Task: estimate the PBE result for B substituting for C (next to 6 Nb) in HfNbAlC (P-3m1) (1 in 8).
Answer: density of states within about 0.4 eV of the Fermi level 0.349 states/eV per atom